{"compound": "MgZnSe2", "space_group": "I-42d", "system": "(110) surface, 8.2 Å film", "method": "HSE06", "average nearest-neighbor distance [Å]": 2.444, "film thickness t from the outermost nuclear positions [Å]": 6.583, "minimum atomic pair distance r_min [Å]": 2.387}